When N₃Y₂Zr₂ (#12) is calculated with DFT-r2SCAN, the formation energy is -1.7 eV per atom.
When Cs₂GeSn (#120) is calculated with DFT-r2SCAN, the formation energy is -0.4 eV per atom.